SevenNet-l3i5 (machine-learned potential) run on Au2O (Imma) (remark: doubtful: it relaxed to a cell whose proportions differ from the given one's by over 8%) finished: formation energy from the elements = 0.2 eV atom⁻¹
DFT (PBEsol) run on In2O2Te (#139) finished: calculated density = 7.458 g/cc, average nearest-neighbour interatomic distance = 2.410 Å, cell length a = 3.839 Å, lattice parameter c = 11.76 Å, ⟨d⟩ from the In site to its 4 NNs = 2.184 Å
r2SCAN-L run on Ag6CaGe2 (#123) finished: computed VBM–CBM gap = 0.0 eV
PBE+U run on Fe2K2O7Sb2 (#164) finished: maximum spin magnetic moment on a single atom = 4.180 μ_B